{"formula": "tetragonal Cd2OTe(110) surface", "sg": "No. 122", "xc": "r²SCAN", "surface energy [J/m²]": 0.44}